DFT results

With PET-OMat-S (machine-learned potential), we obtain for KCuH3 [P6_3/mmc, no. 194] a min. optical phonon freq. at Γ (imag. as negative) of 75.70 cm^-1.
Calculations on Pb4GaVO8 [Cmmm, no. 65] (external pressure of 2 GPa) with HSE06 yield a calculated energy band gap of 2.0 eV.
With GFN1-xTB (tight binding), we obtain for WSi4C5 [R3m, no. 160] a DOS within ~0.2 eV of EF of 0.203 states/eV per atom.
With r2SCAN, we obtain for Sn6Te5Se [C2/m, no. 12] a volume per atom of 31 A^3/atom.
With MACE-MPA-0 (machine-learned potential), we obtain for zinc-blende strontium oxide [F-43m, no. 216] a K0 of 60 GPa. In experiments on SrO (phase not stated), the bulk modulus is 87.7 GPa (80 K, from single-crystal elastic constants).
With SCAN, we obtain for beta-BaHfP2O8 a median of the energy distribution of optical transitions of 11.94 eV.
With EV93, we obtain for AgCuZnSnTe4 [Ama2, no. 40] a DOS within ~0.4 eV of EF of 0.262 states/eV per atom.
Calculations on Co5Al7 [Amm2, no. 38] with HSE06 (remark: doubtful) yield a volume per atom of 14 A^3/atom.
With r2SCAN, we obtain for Sc2TaMn2 [Cmmm] a net spin moment of 0.5 μB/atom.
Calculations on Hf2TaSe6 [C2/m] with r2SCAN+D3(BJ) yield a DOS within ~0.2 eV of EF of 0.304 states/eV per atom.
With r2SCAN, we obtain for In4MnPd5 [P4/mmm, no. 123] (fixed Mg4MnPd5 cell) (remark: doubtful: two programs disagree under PBEsol) a DOS within ~0.2 eV of EF of 0.347 states/eV per atom and a largest on-site spin moment of 4.100 Bohr magnetons.
Calculations on LaAu7O12 [Im-3, no. 204] with LDA (remark: doubtful: it includes the strain energy of another functional's geometry) yield a formation energy per atom of -0.7 eV atom⁻¹.
With LAK, we obtain for Hf2PdNiSi4 [Pm, no. 6] a spectral reflectance at 589 nm of 52.58 %, a real part of the complex refractive index at 589 nm of 3.410, an absorption index k at 589 nm of 3.052, a real part of the complex refractive index at 193 nm of 1.817 and an absorption index k at 193 nm of 2.451.
With PBEsol, we obtain for HfNbCS [P3m1, no. 156] a formation energy per atom of -1.2 eV atom⁻¹.
Calculations on RbYIn2Br6 [R3, no. 146] (biaxial ε∥ = -1.6%, (10-10) plane) with r2SCAN yield an energy relative to the unstrained structure of 0.226 meV per atom and a direction-averaged in-plane stress σip (positive for tension) of -0.049 GPa.
Calculations on HfTi3C3Si [R3m, no. 160] with PBEsol yield a volume per atom of 12 A^3/atom.
Calculations on Ti2W2SSe7 [P3m1, no. 156] with SOGGA yield a DOS within ~0.4 eV of EF of 0.299 states/eV per atom.
Calculations on TiNbMoCo [Imm2] with vdW-DF-cx yield a DOS within ~0.2 eV of EF of 1.181 states/eV per atom and a ⟨vF⟩ of 2.786 10⁵ m/s.
With HSE06+D3(BJ), we obtain for NbS2H [R3m, no. 160] a volume per atom of 14 A^3/atom.
Calculations on Mn5Fe4Rh [P4/mmm, no. 123] with PET-OMat-S (machine-learned potential) yield a c44 of 117.1 GPa, a VRH Poisson's ratio of 0.340, a polycrystalline longitudinal sound velocity of 5.957 km s⁻¹, a speed of sound (shear waves, polycrystal) of 2.931 km s⁻¹ and a Debye temperature from elastic constants of 432.4 K.
With GW (G₀W₀@PBE), we obtain for SnSSe [P63mc] (+3% biaxial strain in the (0001) plane) a calculated minimum vertical band gap of 1.370 eV.
Calculations on TiOF2 (titanium oxyfluoride) [P4/mmm, no. 123] with PBEsol yield a volume per atom of 14 A^3/atom.
With HSE12s, we obtain for LiMgAg2Au3 [C2, no. 5] a DOS within ~0.2 eV of EF of 0.208 states/eV per atom.
Calculations on Mg3Cd3S4Se2 [P3m1, no. 156] with PET-OMat-S (machine-learned potential) yield a volume per atom of 26 A^3/atom.